Simulation summary

SnTl₂I₄ [Cmmm, orthorhombic]
functional: r2SCAN+rVV10
principal EFG component Vzz at the Tl site: -4.59 ×10²¹ V/m²
η of the EFG at Tl: 0.42
principal EFG component Vzz at the Sn site: 0.70 ×10²¹ V/m²
η of the EFG at Sn: 0.08

SnGaPdBa [R3m, rhombohedral]
functional: r2SCAN meta-GGA
principal EFG component Vzz at the Ba site: -8.37 ×10²¹ V/m²
η of the EFG at Ba: 0.00
Ba NQCC (absolute value): 47.8 MHz
maximum barium nuclear quadrupole resonance (NQR) frequency: 23.9 MHz
principal EFG component Vzz at the Pd site: 5.65 ×10²¹ V/m²
η of the EFG at Pd: 0.00

CuMnZr₄ [P4/mcc, tetragonal]
functional: r2SCAN meta-GGA
principal EFG component Vzz at the Zr site: -7.06 ×10²¹ V/m²
η of the EFG at Zr: 0.18
Zr NQCC (absolute value): 30.0 MHz
maximum zirconium nuclear quadrupole resonance (NQR) frequency: 8.95 MHz
principal EFG component Vzz at the Mn site: -1.22 ×10²¹ V/m²
η of the EFG at Mn: 0.00

Ga₂RhMg₃Y₃ [P6̄2m, hexagonal]
functional: r2SCAN meta-GGA
principal EFG component Vzz at the Rh site: -1.16 ×10²¹ V/m²
η of the EFG at Rh: 0.00
principal EFG component Vzz at the Ga site: -3.71 ×10²¹ V/m²
η of the EFG at Ga: 0.00
Ga NQCC (absolute value): 15.3 MHz
maximum gallium nuclear quadrupole resonance (NQR) frequency: 7.66 MHz

CuAu-ordered GaAs₀.₅P₀.₅ [P4̄m2, tetragonal]
functional: r2SCAN meta-GGA
principal EFG component Vzz at the Ga site: -0.41 ×10²¹ V/m²
η of the EFG at Ga: 0.84
Ga NQCC (absolute value): 1.70 MHz
maximum gallium nuclear quadrupole resonance (NQR) frequency: 0.943 MHz
principal EFG component Vzz at the As site: 1.25 ×10²¹ V/m²
η of the EFG at As: 0.00

Nb2S2IBr [Imm2]
functional: r2SCAN+rVV10
principal EFG component Vzz at the I site: -17.0 ×10²¹ V/m²
η of the EFG at I: 0.15
I NQCC (absolute value): 283 MHz
maximum iodine nuclear quadrupole resonance (NQR) frequency: 84.6 MHz
principal EFG component Vzz at the Br site: -12.8 ×10²¹ V/m²
η of the EFG at Br: 0.06

Sm2Sn2O7 [Fd-3m]
functional: r2SCAN meta-GGA
principal EFG component Vzz at the Sn site: 7.92 ×10²¹ V/m²
η of the EFG at Sn: 0.00

Y₂Si₂O₇ [P2₁/m, monoclinic]
functional: r2SCAN meta-GGA
principal EFG component Vzz at the Y site: 4.68 ×10²¹ V/m²
η of the EFG at Y: 0.78

CoLaGe₂ [Cmmm, orthorhombic]
functional: r2SCAN meta-GGA
principal EFG component Vzz at the La site: -2.94 ×10²¹ V/m²
η of the EFG at La: 0.60
La NQCC (absolute value): 14.6 MHz
maximum lanthanum nuclear quadrupole resonance (NQR) frequency: 3.02 MHz
principal EFG component Vzz at the Co site: -4.59 ×10²¹ V/m²
η of the EFG at Co: 0.32

CuSnS₂O₈ [P1̄, triclinic]
functional: r2SCAN+U
principal EFG component Vzz at the S site: -1.00 ×10²¹ V/m²
η of the EFG at S: 0.74
S NQCC (absolute value): 1.67 MHz
maximum sulfur nuclear quadrupole resonance (NQR) frequency: 0.909 MHz

C8H8N2O4S2 [P21/c]
functional: r2SCAN+rVV10
principal EFG component Vzz at the N site: -6.35 ×10²¹ V/m²
η of the EFG at N: 0.15
N NQCC (absolute value): 3.14 MHz
maximum nitrogen nuclear quadrupole resonance (NQR) frequency: 2.47 MHz
principal EFG component Vzz at the S site: -19.7 ×10²¹ V/m²
η of the EFG at S: 0.86

Pd₁₂NbSc₃ [P4/mmm, tetragonal]
functional: r2SCAN meta-GGA
principal EFG component Vzz at the Nb site: -1.46 ×10²¹ V/m²
η of the EFG at Nb: 0.00
Nb NQCC (absolute value): 11.3 MHz
maximum niobium nuclear quadrupole resonance (NQR) frequency: 1.88 MHz

SrLa2YFe [P4/mmm]
functional: r2SCAN meta-GGA
principal EFG component Vzz at the Sr site: 1.61 ×10²¹ V/m²
η of the EFG at Sr: 0.00
Sr NQCC (absolute value): 11.9 MHz
maximum strontium nuclear quadrupole resonance (NQR) frequency: 1.98 MHz
principal EFG component Vzz at the La site: -2.95 ×10²¹ V/m²
η of the EFG at La: 0.91

CrSrF₆ [C2/m, monoclinic]
functional: r2SCAN+U
principal EFG component Vzz at the Sr site: -2.78 ×10²¹ V/m²
η of the EFG at Sr: 0.76
Sr NQCC (absolute value): 20.5 MHz
maximum strontium nuclear quadrupole resonance (NQR) frequency: 3.26 MHz
principal EFG component Vzz at the Cr site: -10.9 ×10²¹ V/m²
η of the EFG at Cr: 0.30

Al₃ZnRu₂ [P4/mmm, tetragonal]
functional: r2SCAN meta-GGA
principal EFG component Vzz at the Ru site: 0.44 ×10²¹ V/m²
η of the EFG at Ru: 0.00
Ru NQCC (absolute value): 4.85 MHz
maximum ruthenium nuclear quadrupole resonance (NQR) frequency: 1.45 MHz
principal EFG component Vzz at the Zn site: -6.63 ×10²¹ V/m²
η of the EFG at Zn: 0.00

NiBiAgTe₃ [Pnma, orthorhombic]
functional: r2SCAN+rVV10
principal EFG component Vzz at the Ni site: -3.28 ×10²¹ V/m²
η of the EFG at Ni: 0.74
Ni NQCC (absolute value): 12.8 MHz
maximum nickel nuclear quadrupole resonance (NQR) frequency: 6.98 MHz

Sn₂UK₂S₆ [C2/m, monoclinic]
functional: r2SCAN+rVV10
principal EFG component Vzz at the K site: -1.35 ×10²¹ V/m²
η of the EFG at K: 0.57
K NQCC (absolute value): 1.97 MHz
maximum potassium nuclear quadrupole resonance (NQR) frequency: 1.04 MHz
principal EFG component Vzz at the Sn site: 2.37 ×10²¹ V/m²
η of the EFG at Sn: 0.34

RbPdPSe4 [I4/mcm]
functional: r2SCAN+rVV10
principal EFG component Vzz at the Rb site: 2.42 ×10²¹ V/m²
η of the EFG at Rb: 0.00
Rb NQCC (absolute value): 7.83 MHz
maximum rubidium nuclear quadrupole resonance (NQR) frequency: 3.91 MHz
principal EFG component Vzz at the P site: -1.13 ×10²¹ V/m²
η of the EFG at P: 0.00

RuSrO₄ [I4₁/amd, tetragonal]
functional: r2SCAN meta-GGA
principal EFG component Vzz at the Sr site: 1.06 ×10²¹ V/m²
η of the EFG at Sr: 0.00
Sr NQCC (absolute value): 7.79 MHz
maximum strontium nuclear quadrupole resonance (NQR) frequency: 1.30 MHz
principal EFG component Vzz at the Ru site: -5.54 ×10²¹ V/m²
η of the EFG at Ru: 0.00

AlZnCsF₆ [Imma, orthorhombic]
functional: r2SCAN meta-GGA
principal EFG component Vzz at the Cs site: -0.84 ×10²¹ V/m²
η of the EFG at Cs: 0.37
Cs NQCC (absolute value): 0.069 MHz
maximum cesium nuclear quadrupole resonance (NQR) frequency: 0.015 MHz
principal EFG component Vzz at the Zn site: -3.49 ×10²¹ V/m²
η of the EFG at Zn: 0.19

Np₂MnK₂Se₆ [C2/m, monoclinic]
functional: r2SCAN+rVV10
principal EFG component Vzz at the K site: -1.54 ×10²¹ V/m²
η of the EFG at K: 0.02
K NQCC (absolute value): 2.25 MHz
maximum potassium nuclear quadrupole resonance (NQR) frequency: 1.12 MHz
principal EFG component Vzz at the Mn site: -1.05 ×10²¹ V/m²
η of the EFG at Mn: 0.77

Ni₄MgB₄ [P4₂/n, tetragonal]
functional: r2SCAN meta-GGA
principal EFG component Vzz at the Mg site: 2.61 ×10²¹ V/m²
η of the EFG at Mg: 0.00
Mg NQCC (absolute value): 12.5 MHz
maximum magnesium nuclear quadrupole resonance (NQR) frequency: 3.76 MHz
principal EFG component Vzz at the Ni site: -1.57 ×10²¹ V/m²
η of the EFG at Ni: 0.16

AlIn₅Rh₆ [Cmmm, orthorhombic]
functional: r2SCAN meta-GGA
principal EFG component Vzz at the Al site: -0.31 ×10²¹ V/m²
η of the EFG at Al: 0.55
Al NQCC (absolute value): 1.11 MHz
maximum aluminum nuclear quadrupole resonance (NQR) frequency: 0.315 MHz

V₁₆SiC₄ [C2/m, monoclinic]
functional: r2SCAN meta-GGA
principal EFG component Vzz at the Si site: -1.26 ×10²¹ V/m²
η of the EFG at Si: 0.25
principal EFG component Vzz at the C site: 1.00 ×10²¹ V/m²
η of the EFG at C: 0.49